Calculated properties

B2GP-PLYP-D3(BJ)//ωB97X-D3(BJ) predicts that the electron-induced cleavage of a free Co(CO)(NO)(N₂) molecule into neutral Co(NO)(N₂), the CO⁺ fragment ion and 2 outgoing electrons (remark: not checked against measurements) has a thermochemical threshold at 0 K of 15.52 eV.

ωB97M-V//ωB97X-D3(BJ) gives gaseous TaCl4(OEt) (name: tetrachloro(ethoxo)tantalum) (remark: not checked against measurements) a first vertical ionization energy of 10.88 eV, an IE_ad of 9.72 eV, a vertical electron affinity of 1.94 eV, an adiabatic electron affinity (EA_a) of 2.25 eV and a negative-ion vertical detachment energy of 2.57 eV.

rev-vdW-DF2 predicts that Ru(10$\bar{1}$1) with adsorbed C2 has a net Bader charge of the adsorbate of -1.00 e, an adsorbate-induced work function change, one adsorbate per 0.93 nm² of 0.09 eV and a maximum harmonic vibrational wavenumber of the adsorbate of 1103 cm^-1.

r2SCAN ΔSCF on HSE06 geometries predicts that an O atom (bonded to 1 C at 1.39 Å, 1 Al at 1.99 Å and 1 Ga at 2.18 Å; bonded to the added C; 0.2 Å into the amorphous InGaZnO4 from the interface) at C on O's site with added H (charge +3; 0.3 Å into the amorphous InGaZnO4 from the interface) in a stack of a-Al$_2$O$_3$-coated a-InGaZnO$_4$ (remark: atoms' shifts narrowly missed their lab check; one small model of the interface; includes a wider rearrangement of the stack; atoms move off their sites; a lower structure may be missing) has a ΔE$_B$(O 1s) referenced to the average line position inside the a-InGaZnO$_4$ layer without the defect of 1.42 eV.

PBEsol ΔSCF on r2SCAN+rVV10 geometries predicts that a C atom (in a molecule with no bond to the surface; bonded to H and 2 C) of intact adsorbed hexafluoroacetylacetone (enol) on α-cristobalite SiO$_2$(101) surface with 4.9 single silanol groups per nm² (adsorbate coverage of 0.61 per nm²) (remark: not checked against measurements) has a C 1s binding energy shift vs. C bound to H and 2 C in gaseous hexafluoroacetylacetone of -0.07 eV.

rev-vdW-DF2 gives an ordered monolayer of the alkene C10H20 (Si-H* + R-CH=CH2 → Si-CH2CH2R*, R = octyl) on (111)-oriented silicon passivated with one hydrogen atom on each topmost atom (remark: this kind of calculation missed its lab check) a coverage Γ of lowest E per molecule (tested at 3.13, 3.91 and 5.21) of 3.91 molecules/nm².

HISS gives Cl on O's site in amorphous In-Ga oxide (In:Ga = 1:1) (remark: a learned potential made the glass; not checked against measurements) a width (standard deviation) of the distribution over sites of V_O filling energies (from half a molecule of Cl$_2$, charge going from +2 to +1, E$_F$ = E$_{CBM}$) of 0.74 eV.

r2SCAN+rVV10 predicts that the band of the O-H stretch of OH bonded to two Al (the higher in wavenumber of 2 such; 3 modes per cell) at the reacting site after the step O-H* + O-HfCl3* → (O)2HfCl2* + HCl (earlier: HfCl4 binds at O-H and loses Cl as HCl) on hydroxylated α-Al$_2$O$_3$(0001) with a bridging OH density of 15.3 nm⁻² (supercell cross-section 1.4 nm²) (remark: the product may have lower forms) has a mean bond distance of the stretching bonds of 0.959 angstrom and a longitudinal interatomic force constant (Cartesian IFC) of the bond of 50.6 eV/Å².

PBEsol on HSE06 geometries gives Ru on Zn's site in wurtzite ZnO in P63mc (charge +3, spin 1/2, about Cs symmetry) a total spin-up minus spin-down population of the O atoms of 0.34 electrons, a total spin-up minus spin-down population of the Ru atoms of 0.61 electrons and a total spin-up minus spin-down population of the Zn atoms of 0.05 electrons.

DD-PBE0 gives interstitial H in amorphous In-Ga-Zn oxide (In:Ga:Zn = 2:3:1) (174-atom sample no. 2, Fermi level at the conduction band minimum, against ½H2) (remark: a learned potential made the glass; the activation energy is too high, to judge by measurements) a formation energy of the most stable site plus percolation barrier for migration, charge +1 of 0.55 eV.

transition-state theory on r2SCAN+rVV10 gives the reaction Cu(hfac)2 → Cu(hfac)* + hfac* (Cu(hfac)2 = bis(hexafluoroacetylacetonato)copper) on bare Cu(111) slab (surface cell area 1.48 nm², p = 10 Pa) (remark: this method missed its lab check on sticking probabilities; a lower, reacted state exists; the adsorbed molecule has a nearly broken bond; the product can fall back, so it assumes a further step that takes 1 s) a base-10 logarithm of the per-site net rate in s⁻¹ at 150 °C, assuming no competing reactions of 2.0, a base-10 logarithm of the per-site net rate in s⁻¹ at 250 °C, assuming no competing reactions of 1.4, a base-10 logarithm of the per-site net rate in s⁻¹ at 350 °C, assuming no competing reactions of 1.0 and a base-10 logarithm of the per-site net rate in s⁻¹ at 450 °C, assuming no competing reactions of 0.6.

r2SCAN+rVV10 gives trimethylindium adsorbed on a full inhibitor layer of aniline (bound by aniline → C6H6N* + ½ H2; 2.6 per nm²) on bare Mo(110) slab (simulation cell cross-section 1.54 nm²) (remark: not checked against measurements) a molecular ΔE$_{ads}$ (negative for binding) of -0.81 eV.

ωB97M-V//ωB97X-D3(BJ) predicts that the gas-phase ion-pair formation e⁻ + MoCl4(OEt) → MoCl4⁻ + OEt⁺ (rearranged) + e⁻ (remark: not checked against measurements; far from the other functionals) has a thermochemical threshold at 0 K of 5.52 eV.

PBE0-D3(BJ)//ωB97X-D3(BJ) gives the gas-phase dissociative ionization e⁻ + Sn(NHMe)(NEtMe) → Sn(NEtMe) + NHMe⁺ (rearranged) + 2 e⁻ (remark: not checked against measurements) a thermochemical threshold at 0 K of 8.87 eV.

r2SCAN+rVV10 predicts that ZrO$_2$ (polar orthorhombic, No. 29) doped with Lu and Ta on 12.5% and 12.5% of the cation sites respectively (no applied stress, one SQS realization with cell contents Zr$_{24}$Lu$_4$Ta$_4$O$_{64}$) has an effective CN of O of 3.3 and an average bond distance of O to its bonded neighbors of 2.134 angstrom.

PBE0-D3(BJ)//ωB97X-D3(BJ) predicts that the gas-phase dissociative ionization e⁻ + Bi(SH)3 → Bi(SH)2⁺ + SH + 2 e⁻ (remark: not checked against measurements) has a thermochemical threshold at 0 K of 9.61 eV.

hybrid DFT (HSE06) predicts that substitutional Mn on the Si site (Mn$_{Si}$) in 3C-SiC (most stable geometry for each charge state) (remark: not checked against measurements) has a minimum principal component of the elastic dipole tensor, charge state -1, Fermi level at the valence band maximum (positive for expansion) of 2.4 eV, a middle principal elastic dipole moment at charge -1, Fermi level at VBM (sign convention: positive expands the crystal) of 9.7 eV and a most positive principal value of the elastic dipole tensor for charge state -1, Fermi level pinned at the VBM (positive for an expansive defect) of 9.7 eV.

LAK on r2SCAN geometries predicts that Be-doped GaN (P63mc, 2.08% of Ga sites substituted, 9.2×10²⁰ cm⁻³) (neutral dopants arranged periodically, fixed undoped r2SCAN cell, without spin-orbit interaction) (remark: the same calculation in HSE06 missed its lab check) has a calculated Δ(E$_C$ − E$_V$) of the pristine host with the same density p of jellium-compensated holes of 0.020 eV, an optical band gap widening (undoped host, same hole concentration, jellium background) of 0.247 eV, a m*$_{opt}$ (undoped host + jellium, same hole concentration) of 1.47 m_e and an unscreened Drude plasma frequency of the pure host with equivalent jellium-compensated hole doping of 0.925 eV.

DD-PBE0 predicts that interstitial H in amorphous Ga-Zn oxide (Ga:Zn = 1:5) (150-atom sample no. 4, Fermi level at the conduction band minimum, against ½H2) (remark: a learned potential made the glass; not checked against measurements) has a min. E$_f$ over sites (charge state +1) of -0.28 eV and a minimum E$_{form}$ over sites (q = -1, non-hydride structures omitted at q = -1) of -0.34 eV.

a collision-limit estimate on r2SCAN-D4//PBE0-D3(BJ) with Lindemann falloff predicts that the gas-phase reaction SiCl3OC(CH3)(CHC(CH3)(O)) → SiCl3OC(CH3)(CHCO) + CH3 (remark: not checked against measurements) has an upper bound on the rate constant as log10(k/s⁻¹), 300 °C, 100 Pa N$_2$ of -11.7.

r2SCAN + a Boltzmann size-effect model gives half-Heusler MgNiSb in F$\bar{4}$3m (orientation-averaged, single crystal, diffuse surface scattering (p = 0)) (remark: not checked against measurements; its bulk resistivity comes from a calculation that missed its lab check) a resistivity at 295 K for a film thickness of 5 nm of 18.6 uOhm cm, a resistivity at 295 K for a film thickness of 10 nm of 13.7 uOhm cm, a resistivity at 295 K for a film thickness of 20 nm of 11.1 uOhm cm and a resistivity at 295 K for a film thickness of 50 nm of 9.50 uOhm cm.

a collision-limit estimate on r2SCAN-D4//PBE0-D3(BJ) predicts that the gas-phase reaction Zn(iBu)Cl → ZnCl + iBu (remark: not checked against measurements) has a log10 of the upper limit to the high-pressure-limit rate constant (s⁻¹) at 200 °C of -11.7, a log10 of the upper limit to the high-pressure-limit rate constant (s⁻¹) at 300 °C of -6.3 and a log10 of the upper limit to the high-pressure-limit rate constant (s⁻¹) at 400 °C of -2.5.

DFT (r2SCAN) gives La$_3$Ni$_2$B$_2$N$_3$ in I4/mmm (r2SCAN-optimized geometry) a Fermi velocity averaged over the Fermi surface of 5.38 ×10⁵ m/s.

RPBE on rescaled rev-vdW-DF2 geometries gives one S atom filling a monovacancy 2.2 Å beneath the Ir(111) surface (remark: the same calculation in rev-vdW-DF2 missed its lab check on pure metals) an incorporation energy of S in place of Ir (vs. gaseous H$_2$S less H$_2$ for S, crystalline Ir for the removed atom) of 2.23 eV and an E$_{seg}$ (vs. equivalent site 4.4 Å deep, negative when this site is preferred) of -0.61 eV.

PBE0-D3(BJ)//ωB97X-D3(BJ) gives gaseous SiH3(NiPr2) (name: (diisopropylamino)silane (DIPAS)) (remark: not checked against measurements) a first vertical ionization energy of 7.85 eV and an IE_ad of 7.50 eV.

vdW-DF2 gives NO adsorbed on bare TiN(100) (coverage 0.86 per nm², intact) (remark: the same calculation in r2SCAN+rVV10 missed its lab check) an adsorption energy E$_{ads}$ (negative = exothermic) of -1.98 eV.

harmonic transition-state theory on r2SCAN+rVV10//rev-vdW-DF2 predicts that SiH$_3$I* dissociation into SiH$_2$I* and H* on the Si-terminated C49-TiSi$_2$(021) surface (a < c < b) (remark: the same calculation in rev-vdW-DF2 missed its lab check on barriers; it probably has a faster way to split; further bonds break past the saddle) has a log10 of the forward rate constant in s⁻¹ at 200 °C of 12.4, a log10 of the forward rate constant in s⁻¹ at 300 °C of 12.3, a log10 of the forward rate constant in s⁻¹ at 400 °C of 12.3, a log10 of the reverse rate constant in s⁻¹ at 300 °C, per site at unit coverages of 1.2 and a log₁₀ of the surface reaction probability per collision from the gas phase at 300 °C of -1.1.

r2SCAN+rVV10 predicts that AlCl₃ on clean monoclinic ZrO₂(001) (molecular adsorbate, areal density 0.93 nm⁻²) (remark: not checked against measurements; the surface is metastable, as it has a lower form; at best metastable, as a reacted form is lower in r2SCAN+rVV10) has an adsorption energy E$_{ads}$, with ½ E(Al$_2$Cl$_6$) as the adsorbate reference of -2.94 eV.

r2SCAN+rVV10//rev-vdW-DF2 predicts that dissociation of adsorbed cyclo[C(CH$_3$)CH$_2$CH$_2$CH$_2$CH$_2$] into cyclo[C(CH$_3$)CH$_2$CH$_2$CH$_2$CH]* and H* on Al/Sc-terminated Al$_3$Sc(111) (remark: not checked against measurements) has a ΔE$_{rxn}$ (species adsorbed separately) of -0.14 eV.

DFT (r2SCAN) gives a Zn atom (neighbours O at 1.96, 1.96 and 2.01 Å; nearest metal Zn at 2.65 Å; 1.84 Å from the defect) with the most spin in its sphere at an O vacancy (charge +1; the missing O was bonded to 3 In and 1 Zn; nearest metals Zn at 1.8 Å, In at 2.1 Å, In at 2.2 Å, In at 2.8 Å and Zn at 3.0 Å) in amorphous In-Ga-Zn oxide (In:Ga:Zn = 5:1:3) (remark: not checked against measurements; a learned potential made the glass; it may ionize in a larger cell; the isotropic part lacks core polarization; this form is never the stable one in HSE06) an isotropic ⁶⁷Zn hyperfine coupling constant of 239 MHz, a ⁶⁷Zn hyperfine principal value (smallest in magnitude) of 231 MHz, a zinc-67 principal hyperfine parameter A of intermediate magnitude of 233 MHz and a ⁶⁷Zn hyperfine coupling A$_{zz}$ (largest-magnitude principal value) of 253 MHz.

r2SCAN+rVV10 gives Si-substituted Pbca ZrO$_2$ (antipolar orthorhombic), Si/(all cations) = 6.25% (coherent with the (111) plane of the polar phase at -1% biaxial strain, in its own most stable orientation, one SQS supercell (Zr$_{30}$Si$_2$O$_{64}$)) an effective CN of Si of 4.7, an average bond distance of Si to its bonded neighbors of 1.762 angstrom, an effective CN of Zr of 6.7, an average bond distance of Zr to its bonded neighbors of 2.142 angstrom, an effective CN of O of 3.2 and an average bond distance of O to its bonded neighbors of 2.095 angstrom.

binary-encounter-Bethe (BEB) theory on Hartree-Fock orbitals with an ωB97M-V threshold predicts that gaseous 4-FC6H4NH2 (name: 4-fluoroaniline) (remark: not checked against measurements) has a Maxwellian-averaged ionization rate coefficient at an electron temperature of 2 eV of 6.2e-16 m³/s, a Maxwellian-averaged ionization rate coefficient at an electron temperature of 3 eV of 3.8e-15 m³/s, a Maxwellian-averaged ionization rate coefficient at an electron temperature of 5 eV of 2e-14 m³/s and a Maxwellian-averaged ionization rate coefficient at an electron temperature of 10 eV of 9.9e-14 m³/s.